Simulation summary

| Compound | Space group | System | Functional | Remark | Result |
|---|---|---|---|---|---|
| Pt$_3$Al$_3$BC | Amm2, no. 38 | - | DFT (PBE) | - | N(E) within ~0.2 eV of E$_F$ 0.368 states/eV per atom |
| YIr$_5$ | P6/mmm, no. 191 | - | DFT-LDA | - | N(E) within ~0.2 eV of E$_F$ 1.280 states/eV per atom |
| Fe4STe3 | Pmm2 | +1% biaxial strain in the (100) plane | r2SCAN meta-GGA | - | N(E) within ~0.2 eV of E$_F$ 0.638 states/eV per atom; spin polarisation near the Fermi level 16.08 %; largest single-site spin moment (m$_{max}$) 2.624 μB |
| CuIn | R$\bar{3}$m, no. 166 | - | DFT (PBE) | - | N(E) within ~0.2 eV of E$_F$ 0.365 states/eV per atom; avg. Fermi velocity v$_F$ 11.99 10⁵ m/s |
| Si$_2$CGe | P$\bar{4}$m2, no. 115 | - | DFT (PBE) | - | N(E) within ~0.2 eV of E$_F$ 0.218 states/eV per atom; avg. Fermi velocity v$_F$ 5.088 10⁵ m/s |
| RuCoNi$_2$Al$_4$ | Pmmm, no. 47 | - | rVV10 | - | N(E) within ~0.2 eV of E$_F$ 0.350 states/eV per atom; spin polarisation near the Fermi level 8.60 %; largest single-site spin moment (m$_{max}$) 0.286 μB |
| HfZrNbN$_3$ | I4mm, no. 107 | under biaxial strain of -1% in the (110) plane | DFT (PBEsol) | doubtful: the average over energy may be far from the value at the Fermi level itself, and can even change the other way | N(E) within ~0.2 eV of E$_F$ 0.359 states/eV per atom |
| Re2S3Se | P3m1 | - | DFT-LDA | - | N(E) within ~0.2 eV of E$_F$ 0.752 states/eV per atom |
| Ni$_3$Sn$_2$Sb$_2$ | Cm, no. 8 | - | LAK | - | N(E) within ~0.2 eV of E$_F$ 0.383 states/eV per atom |
| PbGe | P6$_3$mc, no. 186 | under biaxial strain of -0.75% in the (11$\bar{2}$0) plane | LAK | - | N(E) within ~0.2 eV of E$_F$ 0.112 states/eV per atom; elastic strain energy 0.942 meV atom⁻¹; average in-plane stress (σ$_{xx}$ + σ$_{yy}$)/2 (tensile > 0) -0.585 GPa |
| Ti$_2$GaAl | Cmmm, no. 65 | +1.5% biaxial (100) strain at constant perpendicular cell length | DFT (PBE) | - | N(E) within ~0.2 eV of E$_F$ 0.844 states/eV per atom; avg. Fermi velocity v$_F$ 3.237 10⁵ m/s; elastic strain energy 5.912 meV atom⁻¹; average in-plane stress (σ$_{xx}$ + σ$_{yy}$)/2 (tensile > 0) 3.788 GPa |
| trigonal Re2SSeTe2 | #156 | using the W2SSeTe2 cell parameters | rev-vdW-DF2 | - | N(E) within ~0.2 eV of E$_F$ 0.945 states/eV per atom |
| CdIn$_2$Ge$_2$ | I4$_1$/amd, no. 141 | - | rSCAN | - | N(E) within ~0.2 eV of E$_F$ 0.414 states/eV per atom |
| Cd$_4$Se$_3$S | Pm$\bar{3}$m, no. 221 | under biaxial strain of +2% in the (001) plane | WC | doubtful | N(E) within ~0.2 eV of E$_F$ 0.154 states/eV per atom |
| Pb2NbSnO6 | I4/m | on the lattice of Ba2NbSnO6 | TPSS | - | N(E) within ~0.2 eV of E$_F$ 0.164 states/eV per atom |
| TiSnS$_2$Se$_2$ | - | sheet | DFT (PBEsol) | - | N(E) within ~0.2 eV of E$_F$ 0.158 states/eV per atom |
| MnCoAl$_2$ | P4/mmm, no. 123 | - | r2SCAN meta-GGA | - | N(E) within ~0.2 eV of E$_F$ 0.342 states/eV per atom; avg. Fermi velocity v$_F$ 5.012 10⁵ m/s; spin polarisation near the Fermi level -8.41 %; largest single-site spin moment (m$_{max}$) 2.794 μB |
| alpha-Ta$_2$C | P$\bar{3}$m1, no. 164 | - | WC | - | N(E) within ~0.2 eV of E$_F$ 0.233 states/eV per atom; avg. Fermi velocity v$_F$ 4.397 10⁵ m/s |
| Ba$_2$TaSnO$_6$ | P4/mmm, no. 123 | under biaxial strain of +3.6% in the (001) plane | DFT (PBEsol) | - | N(E) within ~0.2 eV of E$_F$ 0.102 states/eV per atom; average in-plane stress (σ$_{xx}$ + σ$_{yy}$)/2 (tensile > 0) 10.12 GPa |
| NbMoSe$_4$ | Cm, no. 8 | +1.5% [100] uniaxial strain | rev-vdW-DF2 | - | N(E) within ~0.2 eV of E$_F$ 0.636 states/eV per atom; elastic strain energy 0.622 meV atom⁻¹; σ (uniaxial, tension positive) 0.687 GPa |
| InBNSb | P3m1, no. 156 | at the lattice parameters of InBNAs | r2SCAN meta-GGA | - | N(E) within ~0.2 eV of E$_F$ 0.086 states/eV per atom; C11 282.7 GPa; C12 153.2 GPa; C13 110.5 GPa; C33 431.1 GPa; C44 -11.53 GPa |
| SnWS$_4$ | P2/m, no. 10 | external pressure of 4 GPa | rev-vdW-DF2 | - | N(E) within ~0.2 eV of E$_F$ 0.295 states/eV per atom |
| Mn3Co3In2N2 | Pmmm | - | DFT (PBE) | - | N(E) within ~0.2 eV of E$_F$ 0.938 states/eV per atom; spin polarisation near the Fermi level -19.56 %; largest single-site spin moment (m$_{max}$) 1.665 μB |
| ZrMoS$_5$ | I4mm, no. 107 | external pressure of 4 GPa | DFT (PBE) | - | N(E) within ~0.2 eV of E$_F$ 0.435 states/eV per atom |